Calculated properties

r²SCAN gives Ti_i near the SiO2/Si(001) interface in model 2 (1.0 Å into the Si from interface 1, bonded to 3 O + 1 Si at charge +2, bonded to 3 O + 1 Si at charge -1) (remark: one site in one model; a metastable level in HSE06) an energy of the +1/0 charge transition level above the valence-band maximum of silicon of 0.44 eV and an energy of the 0/-1 charge transition level above the valence-band maximum of silicon of 0.75 eV.
r²SCAN predicts that near-interface O vacancy in HfSiO4/Si(001) (0.4 Å into the amorphous HfSiO4 from interface 1, the upper (001) face of Si against HfSiO4) (remark: one site in one model; one charge is only metastable; a lower structure may be missing; the same calculation in HSE06 missed its lab check) has an energy of the +2/0 charge transition level above the valence-band maximum of silicon of -0.31 eV.
HSE gives interstitial O near the interface of Al2O3 on Si(001) (0.5 Å into the amorphous Al2O3 from interface 2, the lower (001) face of Si against Al2O3, bonded to 2 Si at charge 0, bonded to 3 Al at charge -2) (remark: one site in one model; includes a wider rearrangement of the stack; the defect moves or rebonds away from this site; not converged with the cell's size; its depth differs with its charge; this method missed its lab check) an energy of the 0/-2 charge transition level above the valence-band maximum of silicon of 0.61 eV, a separation of the Si conduction-band bottom from the 0/-2 charge-state transition level, E_CBM − ε of 0.52 eV, a (0/-2) charge transition level above the a-Al2O3 VBM of 4.00 eV and a thermodynamic transition level (0/-2), energy below the conduction band minimum of amorphous Al2O3 of 1.44 eV.
TASK predicts that interstitial H near the interface of Si3N4 on Si(111) (3.1 Å into the amorphous Si3N4 from interface 2, bonded to 2 Si at charge +1, bonded to 1 Si at charge -1) (remark: one site in one model; includes a wider rearrangement of the stack; not converged with the cell's size; its depth differs with its charge; the same calculation in HSE06 missed its lab check) has an energy of the +1/-1 charge transition level above the valence-band maximum of silicon of 0.95 eV.